PBEsol run on La8As5P (I-4), Zr on the La site (Zr_{La}) (9-fold site), 1/16 substitution (remark: doubtful) finished: substitution energy = 1.00 eV
HSE06 run on MnNiN2 (I-42d), Cu substituting for Ni, 1 in 8 (remark: doubtful: it includes the strain energy of another functional's geometry) finished: substitution energy = 0.53 eV
HSE06 run on Y2CrFe (R3m), Ni on the Cr site (Ni_{Cr}), 1/7 substitution finished: substitution energy = -1.56 eV
HSE06 run on Ba2CuO3 (Immm), Ru on the Cu site (Ru_{Cu}), 1/5 substitution (remark: doubtful: it includes the strain energy of another functional's geometry) finished: substitution energy = -1.60 eV